Simulation summary

Compound & Space group & Theory & Theoretical minimum direct band gap [eV] & Density [g/cm³] \\
\hline
CsAsCl2F2 & Cmcm & HSE & 5.54 & 2.48 \\